crystal & space group & system & method & intrinsic resistivity at 300 K [uOhm cm] & experiment \\
\hline
face-centered cubic Pd & - & (001) biaxial strain, ε = +1.5% & DFT (PBEsol) & 8.4 & unstrained Pd (Fm-3m): resistivity = 11 μΩ cm (293 K) \\
BLaMgN & P4/nmm, No. 129 & - & DFT (PBEsol) & 25.2 & - \\